| Formula | System | Theory | Remark | net Cu gain per ALD cycle at a substrate temperature of 100 °C [atoms/nm²] | net Cu gain per ALD cycle at a substrate temperature of 200 °C [atoms/nm²] | net Cu gain per ALD cycle at a substrate temperature of 300 °C [atoms/nm²] | net Cu gain per ALD cycle at a substrate temperature of 400 °C [atoms/nm²] |
|---|---|---|---|---|---|---|---|
| thermal ALD of Cu on Cu(111) from Cu(hfac)2, then CH3CH2OH | doses: 10 Pa for 2 s then 100 Pa for 10 s, with 5 s purges, hfac: hexafluoroacetylacetonate | a mean-field microkinetic model on RPBE//rev-vdW-DF2 (worse than guessing on published processes) | this model missed its lab check; the precursor already loosens a ligand as it lands; the model has no sink for the precursor's carbon, so any that stays limits growth; no growth of Cu; that may be false, as this functional puts deposition too far uphill | 0.00 | 0.00 | 0.00 | 0.00 |